Computed values

single HF molecule + free-standing monolayer h-BN with an 16-atom, four-ring pyrene-shaped pore and 10 rim atoms each terminated by one H, faces of the relaxed defect differ, and one is labelled the upper face / HSE06-D3(BJ) on r2SCAN+rVV10 geometries (remark: r2SCAN+rVV10 missed its lab check on the few such cases measured; partly strain, at r2SCAN+rVV10's lattice constant) / barrier to pass through the sheet from its deepest physisorption well: 0.12 eV